Compound & Symmetry & Theory & Result \\
\hline
Pb2Ni2Te5 & P-3m1 & rVV10 & density 7.896 g/cm³; mean distance to the nearest neighbour 2.844 Å; lattice constant a 4.021 Å; lattice constant c 17.57 Å; mean distance from the Ni site to its 6 nearest neighbours 2.670 Å \\
Ba2SrNb3O9 & P-3m1 & DFT (PBE) & density 6.273 g/cm³; mean distance to the nearest neighbour 2.220 Å; lattice constant a 5.810 Å; lattice constant c 7.108 Å; mean distance from the Nb site to its 6 nearest neighbours 2.054 Å \\
Fe6NiPt & P4/mmm & DFT (PBEsol) & density 10.35 g/cm³; mean distance to the nearest neighbour 2.468 Å; lattice constant a 3.899 Å; lattice constant c 6.214 Å; mean distance from the Ni site to its 8 nearest neighbours 2.444 Å \\
InScAl2O6 & Imm2 & DFT (PBEsol) & density 5.279 g/cm³; mean distance to the nearest neighbour 1.925 Å; lattice constant a 5.185 Å; lattice constant b 7.461 Å; lattice constant c 5.037 Å; mean distance from the In site to its 5 nearest neighbours 2.175 Å \\